Calculations on a neutral zinc-site vacancy ($\mathrm{V_{Zn}}$) in rhombohedral MgZnO$_{2}$ (No. 166) (28-atom supercell under -1.6% (0001) biaxial strain ({111} of the parent cubic lattice)) with LAK (remark: doubtful) yield a total spin magnetic moment of the cell of 2 μB.